DFT results

Formula, Space group, System, Functional, Lattice constant a [Å], Lattice constant b [Å], Lattice constant c [Å], Density [g/cm³], Mean distance to the nearest neighbour [Å], Shortest distance from Ti to its first shell of neighbours [Å]
Mg3Ti2O7, No. 36, ε_biax = +1.2% in the (001) plane, PBEsol, 17.94, 5.185, 5.264, 3.807, 1.941, 1.895